CoPt$_{12}$Rh$_{3}$ (P4/mmm) by vdW-DF → average DOS within approximately ±0.4 eV of the Fermi level 1.514 states/eV per atom, spin polarization P close to the Fermi level -8.75 %, maximum local spin moment 1.984 μB
Ti$_{2}$V$_{3}$Fe (R-3m) by HSE06 → computed VBM–CBM gap 0.00 eV
Co$_{3}$Si (P6$_{3}$/mmc), ε_[1-100] = +1.5%, uniaxial by HSE06 → V/N 10.1 Å³ per atom
InGa$_{2}$Al$_{2}$P$_{5}$ (C222$_{1}$) by TM → computed VBM–CBM gap 1.55 eV
NpH$_{3}$ (P-3m1), +2.4% equibiaxial strain in (0001) by GAM (remark: doubtful: the average over energy may be far from the value at the Fermi level itself, and can even change the other way) → average DOS within approximately ±0.4 eV of the Fermi level 0.980 states/eV per atom
Sr$_{2}$FeNbO$_{6}$ (C2/m), ε_[010] = +1.2%, uniaxial by HISS (remark: not the ground state) → computed VBM–CBM gap 3.67 eV [expt.: unstrained Sr2FeNbO6 (cubic double perovskite, Fm-3m): band gap 2.06 eV]
BaPdBi$_{2}$ (Cmcm), in the BaNiBi$_{2}$ lattice by LDA → computed VBM–CBM gap 0.00 eV
La2NiCuGe2 (P-6m2), +2% biaxial strain in the (0001) plane by PBEsol → lattice parameter a 4.244 Å, cell length c 8.173 Å, ρ 7.103 g/cm³, average nearest-neighbor distance 2.685 Å, d$_{min}$(Ge–first shell) 2.450 Å, maximum first-shell bond length around germanium 2.450 Å
Os$_{3}$O$_{6}$Br$_{5}$Cl (Fmm2), ε_[100] = -1%, uniaxial by rev-vdW-DF2 → average DOS within approximately ±0.4 eV of the Fermi level 0.682 states/eV per atom, total energy per atom referenced to zero strain 0.785 meV/atom, uniaxial normal stress (compression negative) -1.157 GPa
Ti$_{3}$Ir (Immm) by r²SCAN → polycrystalline P-wave velocity 5.601 km/s, v$_{t}$ (polycrystal) 3.056 km/s, Debye temperature from elastic wave velocities 406.3 K [expt.: Ti3Ir (A15, Pm-3n): Debye temperature 238 K]
Fe$_{13}$Ge$_{3}$ (Pm-3m), ε_[111] = +1.5%, uniaxial by HSE12s → average DOS within approximately ±0.4 eV of the Fermi level 0.257 states/eV per atom, spin polarization P close to the Fermi level -21.01 %, maximum local spin moment 3.234 μB
Hf$_{4}$Mo (R-3m) by PBEsol+DMFT → max. long-lived d moment (PM state) 0.051 μB, maximum instantaneous local moment of a d shell 1.703 μB, quasiparticle mass renormalisation 1.024
TaNb2MoCo8 (P3m1) by AM05 (remark: doubtful: it includes the strain energy of another functional's geometry) → ΔE$_{f}$ -0.12 eV atom⁻¹
C$_{12}$H$_{10}$CuN$_{12}$ (P-1), under biaxial strain of +1.5% in the (001) plane, other dimensions fixed by PET-OMat-S+D3(BJ) (machine-learned potential) → total energy per atom referenced to zero strain 0.481 meV/atom, ⟨σ$_{∥}$⟩ (tension positive) 0.476 GPa
Ni2Cu7 (Immm) by MACE-MPA-0 (machine-learned potential) → ΔE$_{f}$ 0.01 eV atom⁻¹
W2MoSe2Te4 (P3m1) by PET-OMat-S (machine-learned potential) (remark: doubtful: it includes the strain energy of another functional's geometry) → ΔE$_{f}$ -0.25 eV atom⁻¹
Mg$_{4}$Pd$_{3}$In (P4/mmm) by LDA (remark: doubtful: it includes the strain energy of another functional's geometry) → ΔE$_{f}$ -0.57 eV atom⁻¹
TiNbSb (P4/nmm) by r²SCAN → lattice parameter a 3.560 Å, cell length c 8.830 Å, ρ 7.792 g/cm³, average nearest-neighbor distance 2.873 Å
CrIr$_{3}$ (P6$_{3}$/mmc), ε_[0001] = +0.75%, uniaxial by PBEsol → lattice parameter a 5.370 Å, cell length c 4.299 Å, ρ 19.45 g/cm³, average nearest-neighbor distance 2.639 Å, d$_{min}$(Cr–first shell) 2.639 Å, maximum first-shell bond length around chromium 2.685 Å
InSbSe$_{4}$ (P-1) by BEEF-vdW → computed VBM–CBM gap 0.00 eV
CaZnGe (P6$_{3}$/mmc) by PBEsol → V/N 21.0 Å³ per atom
Sn$_{3}$Si (Imm2), at a pressure of 1 GPa by rVV10 → computed VBM–CBM gap 0.00 eV
PbSe (Cmcm) by vdW-DF-C09 (remark: doubtful) → CBM effective mass 0.13 m_e [expt.: PbSe (Fm-3m): electron mass 0.3 m_e (density-of-states)]
Ga$_{4}$Al$_{4}$Se$_{7}$S (P3m1), +4.5% equibiaxial strain in (0001) by HSE06+D3 → ε$_{⊥}$ (normal to the (0001) plane) -2.480 %